{"compound": "Si (silicon)", "system": "gallium substitutional complexed with an iron interstitial (Ga_Si–Fe_i), charge 0, spin 3/2, about C3v symmetry, nucleus: Si with 4 Si at 2.35 to 2.39 Å and 1 Fe at 2.79 Å, 2.79 Å from the atom with the most spin, mean of 3 alike", "method": "PBEsol on HSE06 geometries", "remark": "the isotropic part lacks core polarization", "isotropic ²⁹Si hyperfine parameter A_iso [MHz]": -5.69, "anisotropic ²⁹Si hyperfine constant b (A∥ = a + 2b) [MHz]": 0.73}